First-principles data

Calculations on an O atom (bonded to 2 In, 1 Ga and 1 Zn; 2.66 Å from the defect) at an O vacancy (charge +2; the missing O was bonded to 3 In and 1 Ga; nearest metals In at 2.0 Å, Ga at 2.2 Å, In at 2.4 Å, In at 2.8 Å and Zn at 3.5 Å) in InGaZnO4 (amorphous, low density, 4.75 g/cm³) with LAK on r2SCAN geometries (remark: such values missed their lab check; a learned potential made the glass) yield a C_Q(¹⁷O) of -1.61 MHz.
Calculations on the reaction RuO4 → RuO3* + O* at a full inhibitor layer of 1,2,4-triazole (bound by triazole → C2H3N3*; 3.8 per nm²), less one molecule per cell, on bare Ru(0001) slab (surface cell area 1.57 nm², p = 10 Pa) with transition-state theory on optB88-vdW//r2SCAN+rVV10 (remark: not checked against measurements; from a constrained structure, not a true saddle; with estimated vibrations) yield a log10 kr (reverse reaction, kr in s⁻¹) at 250 °C of 9.2 and a log10 of the reactive sticking coefficient at 250 °C of 0.0.
With rev-vdW-DF2, we obtain for CH3C(CH2)NCHCNC adsorbed on Ni-terminated δ-Ni2Si(100) (axes b < a < c) (remark: this method missed its lab check) a formation energy taking CH4(g), NH3(g) and H2(g) as reference states of 7.86 eV.
With RPBE//r2SCAN+rVV10, we obtain for the removal of one surface atom as Pd(g) on Pd(111) slab, initially bare, with H surface coverage of 7.6 atoms per square nanometre (0.79 nm² slab cell) (remark: not checked against measurements; an upper bound; its electronic state is in doubt; r2SCAN+rVV10's magnetism here may be an artefact) a minimum removal energy over the sites sampled, any ligands coming from the surface of 3.85 eV.
With rev-vdW-DF2, we obtain for Si-terminated tetragonal MoSi2(112) with one Mo atom 1.1 Å below the surface replaced by W (remark: this method missed its lab check on pure metals) a substitution energy of W for Mo relative to bulk W and bulk Mo of 0.48 eV and an impurity segregation energy, E(this site) − E(same site type 5.0 Å deep) of 0.02 eV.
With PBE0-D3(BJ), we obtain for the gas-phase reaction InMe3(PH3) → InMe3 + PH3 an In-P bond length to the leaving ligand in the reactant of 2.880 Å, a total Wiberg-Mayer bond order to the dissociating ligand of 0.39, a relaxed force constant of the breaking bond of 25 N/m, a Bader charge of the leaving ligand in the reactant of 0.09 e and a bond snapping energy (electronic, unrelaxed fragments) of 44 kJ mol⁻¹.
Calculations on an isolated pair of neutral O and K atoms (lowest electronic state found, relative to the separate atoms) with scalar-relativistic PBE0 (remark: not checked against measurements) yield a two-body interaction energy at 0.1 Å separation of 11202.9 eV, a two-body interaction energy at 0.125 Å separation of 7866.3 eV, a two-body interaction energy at 0.15 Å separation of 5804.5 eV, a two-body interaction energy at 0.2 Å separation of 3428.8 eV, a two-body interaction energy at 0.25 Å separation of 2158.1 eV and a two-body interaction energy at 0.3 Å separation of 1431.2 eV.
Calculations on the antipolar Pbca phase of Hf0.5Zr0.5O2 with Ga substituted on 6.25% of the cation sites and 1.56% of the O sites vacant for charge compensation (on a (001) polar-phase template at +1% epitaxial strain, in its own energetically favored orientation, one Hf15Zr15Ga2O63 quasirandom configuration) with HSE06 on r2SCAN+rVV10 geometries (remark: not checked against measurements) yield an offset of the highest occupied level from that of the polar Pca2_1 film, aligned at the anions of 0.00 eV and a CBM position referenced to the CBM of the polar Pca21 film, using anion alignment of 0.16 eV.
With r2SCAN ΔSCF on r2SCAN+rVV10 geometries, we obtain for a C atom (in C2HF3O2; bonded to 3 F and C) of reacted CF3COOH (inserted into a surface Si-Si bond) on Si(100)-(2×1), with one OH and one H on each dimer, and every OH on the same side of the row (coverage 0.85 per nm²) (remark: not checked against measurements; other products may be lower) a ΔBE_initial-state(C 1s) vs. C bonded to 3 F and C in CF3COOH(g) of -0.68 eV.
With RPBE ΔSCF on r2SCAN+rVV10 geometries, we obtain for an S atom (bonded to H and C, and to Ta of the surface) of intact adsorbed EtSH on clean c-TaN(100) with a distorted structure (θ = 0.65 nm⁻²) (remark: its lab check passed, but had no case like this; the thin slab distorts; the surface is metastable, as it has a lower form; the slab is probably too thin, so it may be 0.4 eV off) a S 2p3/2 binding energy (referenced to the Fermi level, calibrated to one measured line) of 164.19 eV.
With ωB97M-V//ωB97X-D3(BJ), we obtain for gaseous Hf(tBu)Cl3 (name: (tert-butyl)trichlorohafnium) a change in cation energy upon geometry optimization from the neutral structure of -0.77 eV and an energy change on structural relaxation of the anion after vertical electron attachment of -0.58 eV.
With DLPNO-CCSD(T)/CBS//B3LYP-D4 plus ωB97M-V/SMD solvation, we obtain for H3PO4-facilitated water attack on cluster-modeled SiO2 (Si(OH)F2-OSiH3) with Si-O bond rupture in an aqueous medium (plus 3 explicit H2O, etchant conc. 1 M, proceeding associatively) (remark: this method missed its lab check; the change with temperature is unreliable) a decadic logarithm of the Eyring–Polanyi rate per bond in s⁻¹ at 80 °C with etchant at 1 mol dm⁻³ of 0.2 and a decadic logarithm of the Eyring–Polanyi rate per bond in s⁻¹ at 160 °C with etchant at 1 mol dm⁻³ of 0.5.
Calculations on antipolar orthorhombic (Pbca) HfO2 with Y on 12.5% of the cation sites and compensating vacancies on 3.12% of the O sites (stress-free, one quasi-random Hf28Y4O62 cell) with r2SCAN+rVV10 yield a pseudocubic short-axis length of 5.041 Å, an intermediate pseudocubic lattice parameter of 5.109 Å and a longest cell edge in the pseudocubic setting of 5.242 Å.
Calculations on randomly placed Zr atoms on Al sites in ZrAl (space group Cmcm, #63) (defect-to-lattice-site ratio 6.2:100, corresponding to 12% of the aluminum positions) with LDA on PBEsol geometries yield a N(EF) of 0.76 states/(eV atom).
Calculations on a single layer of SnS-type GeSe (with +2% strain applied along zigzag at constant armchair lattice parameter, initialized polar and then relaxed) with HSE06 on r2SCAN+rVV10 geometries (remark: not checked against measurements) yield a theoretical band-gap energy of 2.07 eV.
Calculations on Hf0.5Zr0.5O2 (polar orthorhombic Pca2₁) doped with Sc on 6.25% of the cation sublattice and charge-balanced by vacancies on 1.56% of O sites ((111) growth plane, -3% biaxial strain, disorder represented by a single quasi-random Hf15Zr15Sc2O63 supercell) with PBEsol (remark: not checked against measurements) yield a unit-cell edge length a of 5.161 Å, a lattice constant b of 4.982 Å and a lattice constant c of 5.032 Å.